Calculated properties

Within r2SCAN with semicore states, an O atom (bonded to 1 In, 1 Ga and 2 Zn at 1.85 to 2.28 Å) in amorphous 1:3:6 indium-gallium-zinc oxide (defect-free, quenched sample 5) (remark: such values missed their lab check; a learned potential made the glass; the sign means little, as η is near 1) is found to have a ¹⁷O quadrupole coupling constant (C_Q) of -2.95 MHz.
An O atom (bonded to 1 Ga and 2 Zn; 2.30 Å from the defect) at an O vacancy (charge +2; the missing O was bonded to 2 Ga and 2 Zn; nearest metals Ga at 2.2 Å, Zn at 2.4 Å, Ga at 2.4 Å, Zn at 2.7 Å and Zn at 2.8 Å) in a-Ga-Zn-O (cation ratio Ga:Zn = 2:1) was studied in LAK on r2SCAN geometries (remark: such values missed their lab check; a learned potential made the glass), where its ¹⁷O quadrupole coupling constant (C_Q) equals 5.12 MHz.
Within LAK on r2SCAN geometries, an O atom (bonded to 3 Ga; 2.96 Å from the defect) at an O vacancy (charge 0; the missing O was bonded to 3 Ga; nearest metals Ga at 1.6 Å, Ga at 1.8 Å, Ga at 2.1 Å, Ga at 3.1 Å and Ga at 3.3 Å) in Ga₂O₃ (amorphous) (remark: such values missed their lab check; a learned potential made the glass) is found to have a ¹⁷O quadrupole coupling constant (C_Q) of 5.65 MHz.
An O atom (neighbours Zn at 1.94 Å (which has 4 O), Zn at 1.98 Å (4 O), In at 2.04 Å (5 O); 3.44 Å from the defect) at interstitial H (charge -1; as H on metal; nearest metals Zn at 1.7 Å, In at 1.9 Å, Zn at 2.8 Å, Zn at 3.0 Å and Zn at 3.4 Å) in a-In-Zn-O (cation ratio In:Zn = 2:1) was studied in HSE06 on r2SCAN geometries (remark: such values missed their lab check; a learned potential made the glass; usually not the lowest form at this charge; includes a lasting rearrangement of the glass), where its ¹⁷O quadrupole coupling constant (C_Q) equals 5.01 MHz and its asymmetry ηQ of the quadrupole coupling tensor equals 0.76.
An O atom (bonded to 1 In, 1 Ga and 1 Zn; 3.25 Å from the defect) at an O vacancy holding two H (charge +2; as one H on metal and a hydroxyl; the missing O was bonded to 1 In, 1 Ga and 2 Zn; nearest metals Zn at 2.0 Å, Zn at 2.0 Å, In at 2.2 Å, Ga at 2.4 Å and Zn at 3.4 Å) in amorphous In-Ga-Zn oxide (In:Ga:Zn = 1:1:2) was studied in r²SCAN (remark: such values missed their lab check; a learned potential made the glass), where its ¹⁷O quadrupole coupling constant (C_Q) equals 4.46 MHz and its asymmetry ηQ of the quadrupole coupling tensor equals 0.63.
An O atom (bonded to 1 Ga and 2 Zn; 2.55 Å from the defect) at an O vacancy holding one H (charge -1; as H on metal; the missing O was bonded to 2 In, 1 Ga and 1 Zn; nearest metals In at 1.8 Å, Zn at 1.9 Å, Ga at 2.3 Å, In at 2.6 Å and Zn at 3.0 Å) in InGaZnO₄ (amorphous) was studied in r²SCAN (remark: such values missed their lab check; a learned potential made the glass; it may ionize in a larger cell; metals trap two of the electrons, and in HSE06 such forms are almost never as stable as charge +1), where its ¹⁷O quadrupole coupling constant (C_Q) equals 5.38 MHz and its asymmetry ηQ of the quadrupole coupling tensor equals 0.26.
An O atom (bonded to 1 In and 2 Ga; to 1 In and 3 Ga without the defect; 2.76 Å from the defect) at interstitial H (charge +1; as a hydroxyl; nearest metals Ga at 2.3 Å, Ga at 2.5 Å, Ga at 2.5 Å, Ga at 2.9 Å and Zn at 3.0 Å) in amorphous In-Ga-Zn oxide (In:Ga:Zn = 2:3:1) was studied in LAK on r2SCAN geometries (remark: such values missed their lab check; a learned potential made the glass; includes a lasting rearrangement of the glass), where its ¹⁷O quadrupole coupling constant (C_Q) equals 5.74 MHz.
An O atom (bonded to 2 Ga and 1 Zn; 3.49 Å from the defect) at interstitial H (charge -1; as a hydroxyl; nearest metals Zn at 2.5 Å, Ga at 2.5 Å, Ga at 2.6 Å, Ga at 2.6 Å and Ga at 2.8 Å) in amorphous Ga-Zn oxide (Ga:Zn = 5:1) was studied in HSE06 on r2SCAN geometries (remark: such values missed their lab check; a learned potential made the glass; metals trap two of the electrons; the sign means little, as η is near 1), where its ¹⁷O quadrupole coupling constant (C_Q) equals 5.10 MHz.
An O atom (bonded to 3 Ga at 1.80 to 2.00 Å) in amorphous In-Ga oxide (In:Ga = 1:2) (defect-free, quenched sample 4) was studied in LAK on r2SCAN geometries (remark: such values missed their lab check; a learned potential made the glass), where its ¹⁷O quadrupole coupling constant (C_Q) equals 5.40 MHz.
An O atom (bonded to 1 In and 3 Ga; 2.92 Å from the defect) at an O vacancy holding one H (charge +1; as H on metal; the missing O was bonded to 3 Ga; nearest metals Ga at 2.0 Å, Ga at 2.1 Å, Ga at 2.2 Å, In at 3.5 Å and In at 3.7 Å) in a-In-Ga-O (cation ratio In:Ga = 1:5) was studied in HSE06 on r2SCAN geometries (remark: such values missed their lab check; a learned potential made the glass; the sign means little, as η is near 1), where its ¹⁷O quadrupole coupling constant (C_Q) equals 2.65 MHz.
An O atom (bonded to 2 In and 1 Ga; 3.20 Å from the defect) at interstitial H (charge -1; as H on metal; nearest metals In at 1.9 Å, In at 2.0 Å, In at 2.3 Å, Ga at 3.2 Å and In at 3.3 Å) in a-In-Ga-O (cation ratio In:Ga = 2:1) was studied in HSE06 on r2SCAN geometries (remark: such values missed their lab check; a learned potential made the glass; usually not the lowest form at this charge), where its ¹⁷O quadrupole coupling constant (C_Q) equals 5.87 MHz.
An O atom (bonded to 4 Zn; 3.71 Å from the defect) at interstitial H (charge +1; as a hydroxyl; nearest metals Zn at 2.4 Å, Zn at 2.6 Å, Zn at 3.1 Å, Ga at 3.1 Å and Zn at 3.1 Å) in amorphous Ga-Zn oxide (Ga:Zn = 1:5) was studied in HSE06 on r2SCAN geometries (remark: such values missed their lab check; a learned potential made the glass), where its ¹⁷O quadrupole coupling constant (C_Q) equals -1.58 MHz.